Simulation summary

Ag4PdF5 in I4/m | r²SCAN | d(log moment)/d(log volume) -0.74 | bulk modulus B 54.6 GPa
Nb6VFe in I4/mmm | r²SCAN | d(log moment)/d(log volume) 3.67 | bulk modulus B 163 GPa
YCo5P2 in Immm | r²SCAN | d(log moment)/d(log volume) 3.48 | bulk modulus B 169 GPa
La4IrGe3 in Pmm2 | r²SCAN | d(log moment)/d(log volume) 0.03 | bulk modulus B 70.7 GPa
NiPd4Zn in P4/mmm | r²SCAN | d(log moment)/d(log volume) 0.35 | bulk modulus B 175 GPa
LaVSn in P4/nmm | r²SCAN | d(log moment)/d(log volume) 0.31 | bulk modulus B 60.1 GPa
GdCuIn in P-62m | r²SCAN | d(log moment)/d(log volume) 0.03 | bulk modulus B 80.0 GPa
Hf2MoMn3 in R-3m | r²SCAN | d(log moment)/d(log volume) 2.35 | bulk modulus B 149 GPa
ScFe4Ge6 in Fmm2 | r²SCAN | d(log moment)/d(log volume) 5.40 | bulk modulus B 119 GPa
Ba4InNb3O12 in Im-3m | r²SCAN | d(log moment)/d(log volume) 0.14 | bulk modulus B 168 GPa
MnNi4Zn5 in P4/mmm | r²SCAN | d(log moment)/d(log volume) 1.36 | bulk modulus B 140 GPa
Zr6VGa2 in P-62m | r²SCAN | d(log moment)/d(log volume) 11.1 | bulk modulus B 89.5 GPa